DFT results

[rev-vdW-DF2] adsorbate-free Si(001)-(2x1), band of the wag of GeH2 bonded to Ge (one mode per cell) at the reacting site after the step Ge2H6(g) → Ge2H5* + H* (at neighbouring atoms of two dimers in one row (bare Si and bare Si)), 2.4 nm² surface cell (remark: the product may have lower forms): harmonic wavenumber = 473 cm-1
[rev-vdW-DF2] amorphous SiO2 with 4.1 OH per nm², band of the O-H stretch of OH bonded to Si (2 modes per cell) at the reacting site before the step O-H* + SiMe2(NMe2)2 → O-SiMe(NMe2)2* + CH4, 1.5 nm² cell (remark: such values missed their lab check in r2SCAN+rVV10; one small patch, and a learned potential made the glass): harmonic wavenumber (intensity-weighted mean) = 3716 cm-1